Computed values

monoclinic In5Ga3Se8 (space group No. 6), v(Ga)⁰ center (site 1 of 3), 32-atom cell / HSE06+D3(BJ) / calculated highest occupied to lowest unoccupied eigenvalue gap: 0.000 eV
monoclinic Nb2Mo2CN3 (space group No. 10), O(N) center (site 2 of 3), 1 in 12 / r2SCAN / lattice parameter a: 5.108 angstrom / b-axis lattice constant: 2.947 angstrom / cell parameter along the c axis: 5.530 angstrom / mean distance between the dopant and its 6 nearest neighbours: 2.239 angstrom / per-atom volume change ΔV/V0: 0.333 %
tetragonal SrMo2Si2C (space group No. 123), H(i)⁰ center, 24-atom cell / HSE06 / electronic DOS in a window of about ±0.4 eV centered on the Fermi energy: 0.283 states/eV per atom
B-tantalum pentoxide (space group No. 15), Sb(Ta) center, 1 in 8 / r2SCAN / calculated maximum gap around the Fermi energy: 3.490 eV / calculated highest occupied to lowest unoccupied eigenvalue gap: 3.490 eV [experimental value: Ta2O5 (phase not stated): band gap 4.0 eV (n-type)]